DFT results

Calculations on DyBiSbAsSe6 (space group P21/m) (gap: HSE06, wavelength: 365, period: 100, width: 30, height: 120) with Meep, on r2SCAN with the gap of HSE06 yield a wire-grid PER at 365 nm of 43.9 dB and a 365 nm transmittance as a wire-grid polarizer of 65 %.

With Meep, on r2SCAN+rVV10 with the gap of HSE06, we obtain for ordered LiIn1.75Al0.25GeSb (space group R3m, no. 160) (gap: HSE06, wavelength: 365, period: 100, width: 30, height: 100) a wire-grid PER at 365 nm of 36.1 dB and a 365 nm transmittance as a wire-grid polarizer of 70 %.

With Meep, on r2SCAN+rVV10, we obtain for Ag8Os13Te26 (space group C2/m, no. 12) (gap: HSE06, wavelength: 365, period: 100, width: 30, height: 150) a wire-grid PER at 365 nm of 40.5 dB and a 365 nm transmittance as a wire-grid polarizer of 62 %.

Calculations on Ru3OsGa4Al4 (space group C2, no. 5) with Meep, on r2SCAN with the gap of HSE06 yield a wire-grid PER at 365 nm of 45.5 dB and a 365 nm transmittance as a wire-grid polarizer of 59 %.

With Meep, on r2SCAN with the gap of HSE06, we obtain for ScHfIrPtSb2 (space group R3m, no. 160) a wire-grid PER at 365 nm of 58.1 dB and a 365 nm transmittance as a wire-grid polarizer of 58 %.

Calculations on Ti2TaRe3 (space group P-3m1) with Meep, on r2SCAN yield a wire-grid PER at 365 nm of 57.5 dB and a 365 nm transmittance as a wire-grid polarizer of 57 %.

Calculations on Nb8V2Tc4O7 (space group P4/mmm, no. 123) with Meep, on r2SCAN yield a wire-grid PER at 365 nm of 35.6 dB and a 365 nm transmittance as a wire-grid polarizer of 65 %.

With Meep, on r2SCAN, we obtain for Sc3TiRu4 (space group Im-3m, no. 229) a wire-grid PER at 365 nm of 40.4 dB and a 365 nm transmittance as a wire-grid polarizer of 63 %.

Calculations on Li4CuNb5O10 (space group P-6m2, no. 187) with Meep, on r2SCAN+U with the gap of HSE06 yield a wire-grid PER at 365 nm of 14.0 dB and a 365 nm transmittance as a wire-grid polarizer of 76 %.

Calculations on SrRhAl3Si3 (space group Pmm2, no. 25) with Meep, on r2SCAN yield a wire-grid PER at 365 nm of 35.1 dB and a 365 nm transmittance as a wire-grid polarizer of 65 %.

With Meep, on r2SCAN, we obtain for Y3HfInAlSi4 (space group Pm, no. 6) a wire-grid PER at 365 nm of 35.1 dB and a 365 nm transmittance as a wire-grid polarizer of 66 %.

With Meep, on r2SCAN with the gap of HSE06, we obtain for MgHf2CoNi2Sb3 (space group P3m1, no. 156) (gap: HSE06, wavelength: 365, period: 100, width: 30, height: 100) a wire-grid PER at 365 nm of 32.1 dB and a 365 nm transmittance as a wire-grid polarizer of 71 %.

With Meep, on r2SCAN with the gap of HSE06, we obtain for CoBe4Al (space group F-43m) a wire-grid PER at 365 nm of 51.8 dB and a 365 nm transmittance as a wire-grid polarizer of 59 %.

With Meep, on r2SCAN, we obtain for Pt5AgP (space group P4/mmm, no. 123) a wire-grid PER at 365 nm of 26.9 dB and a 365 nm transmittance as a wire-grid polarizer of 67 %.

Calculations on Hf2TiIr3Bi2Sb (space group I-4m2, no. 119) with Meep, on r2SCAN with the gap of HSE06 yield a wire-grid PER at 365 nm of 57.0 dB and a 365 nm transmittance as a wire-grid polarizer of 57 %.

Calculations on Ta6V3O11 (space group P-3m1, no. 164) with Meep, on r2SCAN+U with the gap of HSE06 yield a wire-grid PER at 365 nm of 25.1 dB and a 365 nm transmittance as a wire-grid polarizer of 66 %.

Calculations on TiWRe2 (space group Fm-3m) with Meep, on r2SCAN yield a wire-grid PER at 365 nm of 49.2 dB and a 365 nm transmittance as a wire-grid polarizer of 59 %.

Calculations on orthorhombic FeB4 with Meep, on r2SCAN yield a wire-grid PER at 365 nm of 29.1 dB and a 365 nm transmittance as a wire-grid polarizer of 65 %.

Calculations on CaBi6S4 (space group P-3m1) with Meep, on r2SCAN yield a wire-grid PER at 365 nm of 46.0 dB and a 365 nm transmittance as a wire-grid polarizer of 61 %.

With Meep, on r2SCAN+rVV10, we obtain for Mn6Al5Si6 (space group I4/mmm) (gap: HSE06, wavelength: 365, period: 100, width: 30, height: 150) a wire-grid PER at 365 nm of 59.7 dB and a 365 nm transmittance as a wire-grid polarizer of 57 %.

With Meep, on r2SCAN, we obtain for ordered Ga0.5Al0.5Bi (space group P-4m2, no. 115) a wire-grid PER at 365 nm of 50.9 dB and a 365 nm transmittance as a wire-grid polarizer of 59 %.

With Meep, on r2SCAN, we obtain for NbTc2N2 (space group R-3m, no. 166) a wire-grid PER at 365 nm of 34.9 dB and a 365 nm transmittance as a wire-grid polarizer of 66 %.

With Meep, on r2SCAN, we obtain for Os2IrSi4 (space group I41/a, no. 88) a wire-grid PER at 365 nm of 38.8 dB and a 365 nm transmittance as a wire-grid polarizer of 61 %.

Calculations on MoGeSi (space group P4/nmm, no. 129) with Meep, on r2SCAN yield a wire-grid PER at 365 nm of 48.7 dB and a 365 nm transmittance as a wire-grid polarizer of 58 %.